{"formula": "ReRh5Ni2", "sg": "I4/mmm", "xc": "DFT (r2SCAN)", "D_calc [g/cm³]": 12.89, "mean nearest-neighbour (NN) spacing [Å]": 2.601, "lattice constant a [Å]": 3.813, "lattice parameter c [Å]": 14.49, "mean distance between the rhenium site and the 12 closest atoms [Å]": 2.668}
{"formula": "Zr2PtRu3Si4", "sg": "P-4m2", "xc": "DFT (r2SCAN)", "D_calc [g/cm³]": 8.405, "mean nearest-neighbour (NN) spacing [Å]": 2.476, "lattice constant a [Å]": 4.033, "lattice parameter c [Å]": 9.633, "mean first-shell distance ⟨R⟩ for the Ru site [Å]": 2.361}